* monoclinic NbLuS4 (P2/c): vdW-DF2 electron band mass 1.15 m0
* tetragonal Ga3AgAs2Te2 (P-4m2): HISS electron band mass 0.09 m0
* cubic YRa2AsO6 (Fm-3m): DFT-PBEsol (remark: doubtful) electron band mass 0.40 m0
* tetragonal AlTlZnS4 (I-4): HLE17 electron band mass 0.41 m0
* Cd3Hg5S6Se2 (P3m1): DFT-HSE06 electron band mass 0.07 m0
* monoclinic Ga3In3SSe5 (Cm): MS0 electron band mass 0.16 m0
* Cs2TeICl5 (I4mm): DFT-PBEsol electron band mass 0.54 m0
* TlS3Cl (R3m): TM (remark: doubtful) electron band mass 3.96 m0
* monoclinic Ca5SrS6 (C2/m): DFT-r2SCAN (remark: doubtful) electron band mass 0.42 m0
* orthorhombic MoKCs2Br3F3 (Fmm2): BEEF-vdW (remark: doubtful) electron band mass 1.20 m0
* CdMg2S2Se (Cmc21): DFT-r2SCAN electron band mass 0.24 m0
* monoclinic Ga3In2As4P (Cm): DFT-r2SCAN electron band mass 0.04 m0
* tetragonal AuCs5S2Se (P4/mmm): HLE16 electron band mass 0.55 m0
* Cs2MgBrClI2 (Immm): DFT (LDA) electron band mass 0.37 m0
* In2Al5P3As4 (R3m): DFT-PBEsol electron band mass 0.34 m0
* CuIn4AlTe8 (P-42m): TASK electron band mass 0.22 m0